Calculated properties

| formula | case | functional | remark | result |
|---|---|---|---|---|
| amorphous InGaZnO4 with a surface OH density of 6.9 nm⁻² | band of the O-H stretch of hydrogen-bonded OH bonded to Ga and In (the lower in wavenumber of 2 such; one mode per cell) at the reacting site before the step O-H* + O-SiH2(NEt2)* → (O)2SiH2* + HNEt2 (earlier: SiH2(NEt2)2 binds at O-H and loses NEt2 as HNEt2), lateral cell size 1.2 nm² | r2SCAN+rVV10 | one small patch, and a learned potential made the glass | mean length of the stretching bonds 0.989 Å; Cartesian force constant between the bond's two atoms (along the bond) 37.3 eV/Å²; hydrogen-bond length from H to N 1.96 Å |
| NH2/NH-terminated amorphous Si3N4 (4.3 NH2/nm², 4.3 NH/nm²) | band of the antisymmetric N-H stretch of hydrogen-bonded NH2 bonded to Si (one mode per cell) at the reacting site before the step N-H* + HfCl4 → N-HfCl3* + HCl, lateral cell size 1.2 nm² | rev-vdW-DF2 | one small patch, and a learned potential made the glass | mean length of the stretching bonds 1.017 Å |
| α-cristobalite SiO2(101) with 4.9 single silanols per nm² | band of the O-H stretch of weakly hydrogen-bonded OH bonded to Si (one mode per cell) at the reacting site after the step Ga-O-H* + HfCl4 → Ga-O-HfCl3* + HCl (earlier: GaMe3 binds at O-H and loses Me as CH4, then H2O replaces the grafted group's Me with OH, releasing CH4 (twice)), 1.6 nm² cell | DFT (PBEsol) | another conformer than in r2SCAN+rVV10; the product may have lower forms | mean length of the stretching bonds 0.986 Å |
| otherwise clean Si(001)-2×1, with its top layer of Ge | band of the Si-H stretch of SiH bonded to two Ge and Si (one mode per cell) at the reacting site after the step SiH2* → SiH* + H* (bridging neighbouring atoms of two dimers in one row (Ge and Ge)), 2.4 nm² cell | r2SCAN+rVV10 | the product may have lower forms | mean length of the stretching bonds 1.507 Å; Cartesian force constant between the bond's two atoms (along the bond) 15.1 eV/Å² |
| hydroxylated monoclinic HfO2(-111), with 2.3 terminal OH and 2.3 bridging OH per nm² | band of the antisymmetric Ru-C stretch of CH bonded to two C and Ru (one mode per cell) at the reacting site after the step O-H* + Ru(EtCp)(dmpd) → O-Ru(EtCp)* + Hdmpd (dmpd = 2,4-dimethylpentadienyl), 1.3 nm² cell | rev-vdW-DF2 | the product may have lower forms | mean length of the stretching bonds 2.143 Å |
| Mo(110) with 0.5 ML O in threefold hollows, (2×1) | band of the antisymmetric Mo-O stretch of O bonded to three Mo and Si (the lower in wavenumber of 2 such; one mode per cell) at the reacting site after the step SiMe3(NMe2) → SiMe3* + NMe2*, lateral cell size 1.1 nm² | r2SCAN+rVV10 | the product may have lower forms | mean length of the stretching bonds 2.244 Å; Cartesian force constant between the bond's two atoms (along the bond) 3.3 eV/Å²; share of the named motion in the band 67 % |
| bare Ru(0001) | band of the antisymmetric C-H stretch of CH3 bonded to C (4 modes per cell) at the reacting site after the step ZnEt2 → ZnEt* + Et*, 1.0 nm² cell | rev-vdW-DF2 | the product may have lower forms | mean length of the stretching bonds 1.103 Å |